* C2H5 adsorbates on η2-CuAl(001) with Al/Cu termination, b < c < a axis convention, 1.23 nm² cell: optB88-vdW//rev-vdW-DF2 (remark: not checked against measurements) mean formation energy per adsorbate (0.8 per nm², against CH4(g) and H2(g)) 0.54 eV, mean formation energy per adsorbate (2.4 per nm², against CH4(g) and H2(g)) 0.59 eV, mean formation energy per adsorbate (3.2 per nm², against CH4(g) and H2(g)) 0.59 eV, mean formation energy per adsorbate (4.1 per nm², against CH4(g) and H2(g)) 0.60 eV, mean formation energy per adsorbate (4.9 per nm², against CH4(g) and H2(g)) 0.69 eV, mean formation energy per adsorbate (5.7 per nm², against CH4(g) and H2(g)) 0.77 eV